Simulation summary

ScGdCs2Se4 (P-3m1), 155Gd Mössbauer spectrum | r²SCAN+rVV10 | isomer shift against a source in SmPd3 (Gd): 0.51 mm/s | quadrupole coupling (Gd): 0.46 mm/s | field gradient Vzz (Gd): 1.04 ×10²¹ V/m² | field gradient's asymmetry (Gd): 0.05
Al3Ti5Hf (P63/mcm) | r²SCAN | electrons per atom (filled shells, Hf 5d): 3.2 | band centre from the Fermi level (filled shells, Hf 5d): -1.75 eV | electrons per atom (filled shells, Ti 3d): 2.9 | band centre from the Fermi level (filled shells, Ti 3d): -1.28 eV | electrons per atom (filled shells, Al 3p): 2.6 | band centre from the Fermi level (filled shells, Al 3p): -2.27 eV
Pd3Ni4Co (I4/mmm) | r²SCAN | interband ε2 (3 eV): 9.0 | interband ε2 (5 eV): 5.1
TiSc3O6 (P-1) | r²SCAN+U | elastic constant (C45): -4.9 GPa | elastic constant (C46): -8.8 GPa | elastic constant (C56): -8.8 GPa
Zn3Ta (Pm-3m) | r²SCAN | volume: 14.7 Å³ per atom
Ir3Bi7O18 (Cm) | r²SCAN | shear modulus: 51.4 GPa | Young's modulus: 130 GPa | Poisson ratio: 0.27 | density: 9.90 g/cm³ | hydrostatic bulk modulus: 82.9 GPa | universal anisotropy index: 1.3
Sn4Zn3AgSr2 (P-4m2) | r²SCAN (remark: metallic, and in good metals electrons carry most of the heat) | bulk over shear modulus: 2.88 | longitudinal sound speed: 3.50 km/s | transverse sound speed: 1.71 km/s | mean sound speed: 1.92 km/s | Debye temperature: 196 K | minimum lattice thermal conductivity: 0.45 W/(m K)
Cs2Cu3SnF12 (R-3m) | r²SCAN+U | sizes of spin moments (with spin-orbit coupling, Cu): 0.80 μB
Ag6CaF12 (P1) | r²SCAN | elastic constant (C24): 10.2 GPa | elastic constant (C25): 3.4 GPa | elastic constant (C26): -0.5 GPa | elastic constant (C34): 6.5 GPa | elastic constant (C35): 2.8 GPa | elastic constant (C36): -1.5 GPa
Ni6ScSi4 (P-6m2) | r²SCAN | resistivity times mean free path along worst axis: 23.0 ×10⁻¹⁶ Ω m²
AcBeH5 (R-3c) | r²SCAN | mean Bader charge (Ac): 2.07 e | mean Bader charge (Be): 1.63 e | mean Bader charge (H): -0.74 e
InMg2TlCl6 (C2/c) | r²SCAN+rVV10 | formation energy: -1.69 eV per atom
AlFeF5 (Immm) | r²SCAN+U | electron density of states mass: 45 m_e | effective density of conduction states at 300 K: 7.6e+21 per cm³ | distance to the next conduction band of its spin: 0.21 eV | hole density of states mass: 35 m_e | effective density of valence states at 300 K: 5.3e+21 per cm³ | distance to the next valence band of its spin: 1.90 eV
In2Ti6Ge (P-62m) | r²SCAN | nearest neighbours (Ti–Ge): 2.56 Å | nearest neighbours (Ti–In): 2.85 Å
Ga2Zn2Pt2Mg (R-3m) | r²SCAN | states at Fermi level with spin-orbit coupling: 0.22 per eV per atom
KNaPt(CN)4·3H2O (Cc) | r²SCAN+rVV10 | electrons per atom (filled shells, O 2p): 5.0 | band centre from the valence band top (filled shells, O 2p): -5.43 eV | electrons per atom (filled shells, N 2p): 3.7 | band centre from the valence band top (filled shells, N 2p): -4.22 eV | electrons per atom (filled shells, H 1s): 0.4 | band centre from the valence band top (filled shells, H 1s): -8.64 eV